Simulation summary

Calculations on P42/mnm MgF2(100) on Fd-3m Ge(100) with r2SCAN+rVV10 with HSE06 band edges yield a valence offset (film less substrate) of -6.69 eV and a conduction offset (film less substrate) of 2.27 eV.
Calculations on P-42_1m BaTe3(001) on Pnma La2TiO5(010) with r2SCAN+rVV10 with HSE06 band edges yield a valence offset (film less substrate) of 0.45 eV and a conduction offset (film less substrate) of -3.26 eV.